DFT results

PbS (lead monosulfide) (#139) (at a (001) biaxial strain of +2.25%) was studied in optB86b-vdW, where its computed widest gap near the Fermi level equals 0.575 eV and its computed gap between filled and empty levels equals 0.575 eV. Experiment gives unstrained PbS (Fm-3m) a band gap of 0.42 eV (300 K).
A thin film exposing the (110) face of NaCl (common salt) (~8 Å thick, outermost Na replaced by Ag) was studied in DFT (PBE), where its computed smallest direct gap equals 2.471 eV.
Within DFT (PBE), aluminum replacing germanium in WSiGe (#59) (substituted fraction x = 1/8) is found to have a lattice constant a of 3.279 Å, a lattice constant b of 8.077 Å, a lattice constant c of 6.580 Å, a mean distance from the doped site to its 10 nearest neighbours of 2.702 Å and a change in volume per atom of -0.168 %.
Within DFT (PBEsol), GaPd₂ (#62) is found to have a computed band gap of 0.00 eV.